DFT results

CrRh2Al8 (Immm)
functional: r2SCAN
electronic DOS at the Fermi energy: 0.17 per eV per atom

GaSc6P2Se3 (C2/m, no. 12)
functional: r2SCAN
electronic DOS at the Fermi energy: 0.30 per eV per atom

SnBaAsO (P63mc, no. 186)
functional: r2SCAN+rVV10
electronic DOS at the Fermi energy: 0.30 per eV per atom

Hf4ZnGa11 (P4mm)
functional: r2SCAN
electronic DOS at the Fermi energy: 0.22 per eV per atom

CuNi5Mg6 (Cmmm, no. 65)
functional: r2SCAN
electronic DOS at the Fermi energy: 0.39 per eV per atom

Ba2Zn3GaAl4 (P-4m2)
functional: r2SCAN
electronic DOS at the Fermi energy: 0.34 per eV per atom

Ru3WV2 (P4/mmm, no. 123)
functional: r2SCAN
electronic DOS at the Fermi energy: 0.83 per eV per atom

AgSrP (P-6m2, no. 187)
functional: r2SCAN
electronic DOS at the Fermi energy: 0.099 per eV per atom